Calculations on LN (LiNbO₃) in P4mm with GW (G₀W₀@PBEsol) yield a calculated energy gap of 3.7 eV. In the lab, LiNbO3 (R3c) shows an optical gap of 3.8 eV (single crystal, onset of fundamental absorption, approximate). Calculations on Al2Se5 in I4/m (+2% uniaxial strain along [100]) with GW (G₀W₀@HSE06) yield a calculated energy gap of 2.8 eV.